Task: estimate the r²SCAN result for a Zn atom (bonded to 4 O; 3.41 Å from the defect) at an O vacancy with one H 3.5 Å away (charge -1; as H on metal; the missing O was bonded to 1 In, 1 Ga and 1 Zn; the metals nearest to the vacant site are Zn at 1.7 Å, In at 1.9 Å, In at 2.4 Å, Zn at 3.3 Å and In at 3.4 Å) in amorphous oxide with a metal composition of In:Ga:Zn = 2:1:2 (remark: such values missed their lab check; a learned potential made the glass; it may ionize in a larger cell; metals trap two of the electrons, and in HSE06 such forms are almost never as stable as charge +1).
Answer: QCC C_Q for Zn-67 22.0 MHz and electric field gradient asymmetry parameter 0.83

Task: estimate the LAK on r2SCAN geometries result for a Zn atom (bonded to 4 O; 3.89 Å from the defect) at interstitial H (charge -1; as a hydroxyl; nearest metals In at 2.6 Å, In at 2.7 Å, In at 2.7 Å, In at 2.8 Å and In at 2.9 Å) in amorphous oxide with a metal composition of In:Ga:Zn = 2:3:1 (remark: such values missed their lab check; a learned potential made the glass; it may ionize in a larger cell; metals trap two of the electrons, and in HSE06 such forms are almost never as stable as charge +1; includes a lasting rearrangement of the glass).
Answer: QCC C_Q for Zn-67 -19.7 MHz

Q: What does LAK on r2SCAN geometries give for a Zn atom (neighbours O at 1.95, 2.03 and 2.09 Å; H at 1.53 Å; nearest metal Zn at 2.96 Å; 1.53 Å from the defect) at an O vacancy with one H 4.2 Å away (charge -1; as H on metal; the missing O was bonded to 2 In and 1 Zn; the metals nearest to the vacant site are In at 1.6 Å, In at 1.8 Å, Zn at 2.2 Å, Zn at 2.6 Å and In at 3.4 Å) in InGaZnO4 in a low-density amorphous state at 5.24 g/cm³ (remark: such values missed their lab check; a learned potential made the glass; metals trap two of the electrons, and in HSE06 such forms are almost never as stable as charge +1)?
A: The QCC C_Q for Zn-67 is -33.4 MHz and the electric field gradient asymmetry parameter is 0.63.

Q: What does r²SCAN give for a Zn atom (bonded to 4 O; 3.84 Å from the defect) at an O vacancy holding one H (charge +1; as H on metal; the missing O was bonded to 2 Ga and 1 Zn; nearest metals Ga at 1.8 Å, Zn at 2.1 Å, Ga at 2.7 Å, Ga at 3.6 Å and Ga at 3.6 Å) in amorphous oxide of Ga and Zn in the atomic ratio 2:1 (remark: such values missed their lab check; a learned potential made the glass)?
A: The QCC C_Q for Zn-67 is 27.8 MHz and the electric field gradient asymmetry parameter is 0.67.

Task: estimate the LAK on r2SCAN geometries result for a Zn atom (bonded to 4 O; to 5 O without the defect; 3.05 Å from the defect) at interstitial H (charge +1; as a hydroxyl; nearest metals Zn at 2.2 Å, Zn at 2.4 Å, Zn at 2.6 Å, Zn at 2.7 Å and In at 2.8 Å) in amorphous oxide of In and Zn in the atomic ratio 1:5 (remark: such values missed their lab check; a learned potential made the glass; the sign means little, as η is near 1).
Answer: QCC C_Q for Zn-67 -17.0 MHz

Q: What does r²SCAN give for a Zn atom (bonded to 4 O; 3.08 Å from the defect) at an O vacancy holding one H (charge -1; as H on metal; the missing O was bonded to 1 In and 3 Zn; nearest metals Zn at 1.9 Å, Zn at 2.1 Å, Zn at 2.1 Å, In at 2.2 Å and Zn at 3.1 Å) in amorphous In-Zn oxide (In:Zn = 1:3) (remark: such values missed their lab check; a learned potential made the glass; it may ionize in a larger cell; metals trap two of the electrons, and in HSE06 such forms are almost never as stable as charge +1)?
A: The QCC C_Q for Zn-67 is 26.2 MHz and the electric field gradient asymmetry parameter is 0.34.

Q: What does LAK on r2SCAN geometries give for a Zn atom (bonded to 5 O; to 4 O without the defect; 3.83 Å from the defect) at an O vacancy holding one H (charge -1; as H on metal; the missing O was bonded to 3 Ga; nearest metals Ga at 1.8 Å, Ga at 1.8 Å, Ga at 2.5 Å, Ga at 3.4 Å and Ga at 3.7 Å) in amorphous oxide of Ga and Zn in the atomic ratio 5:1 (remark: such values missed their lab check; a learned potential made the glass; metals trap two of the electrons)?
A: The QCC C_Q for Zn-67 is 18.6 MHz.

Task: estimate the LAK on r2SCAN geometries result for a Zn atom (bonded to 4 O; 3.90 Å from the defect) (the higher in coupling of 2 such) at an O vacancy (charge 0; the missing O was bonded to 1 Ga and 3 Zn; nearest metals Zn at 1.4 Å, Zn at 1.8 Å, Zn at 2.1 Å, Ga at 2.2 Å and Ga at 3.5 Å) in amorphous oxide of Ga and Zn in the atomic ratio 1:1 (remark: such values missed their lab check; a learned potential made the glass).
Answer: QCC C_Q for Zn-67 27.8 MHz

Q: What does r²SCAN give for a Zn atom (bonded to 4 O; 2.56 Å from the defect) at an O vacancy (charge +2; the missing O was bonded to 1 Ga and 2 Zn; nearest metals Zn at 2.3 Å, Zn at 2.6 Å, Ga at 2.9 Å, Zn at 3.1 Å and Zn at 3.1 Å) in amorphous oxide of Ga and Zn in the atomic ratio 1:2 (remark: such values missed their lab check; a learned potential made the glass)?
A: The QCC C_Q for Zn-67 is 17.4 MHz and the electric field gradient asymmetry parameter is 0.61.

Task: estimate the HSE06 on r2SCAN geometries result for a Zn atom (bonded to 4 O; 3.96 Å from the defect) at interstitial H (charge -1; as H on metal; nearest metals Zn at 1.6 Å, Zn at 1.8 Å, Ga at 2.5 Å, Zn at 3.1 Å and Zn at 3.3 Å) in amorphous oxide with a metal composition of In:Ga:Zn = 1:3:6 (remark: such values missed their lab check; a learned potential made the glass; usually not the lowest form at this charge; the sign means little, as η is near 1).
Answer: QCC C_Q for Zn-67 -13.0 MHz

Q: What does r2SCAN with semicore states give for a Zn atom (bonded to 4 O at 1.90 to 2.08 Å) in amorphous oxide with a metal composition of In:Ga:Zn = 2:1:3 (defect-free, melt-quenched sample 3) (remark: such values missed their lab check; a learned potential made the glass; the sign means little, as η is near 1)?
A: The QCC C_Q for Zn-67 is -17.8 MHz.

Q: What does r²SCAN give for a Zn atom (bonded to 4 O; 3.90 Å from the defect) at an O vacancy with two H 4.1 and 4.2 Å away (charge 0; as two H on metals; the missing O was bonded to 4 In; the metals nearest to the vacant site are In at 2.3 Å, In at 2.6 Å, In at 2.6 Å, In at 2.8 Å and Zn at 3.0 Å) in amorphous In-Zn oxide (In:Zn = 1:2) (remark: such values missed their lab check; a learned potential made the glass)?
A: The QCC C_Q for Zn-67 is 14.4 MHz and the electric field gradient asymmetry parameter is 0.85.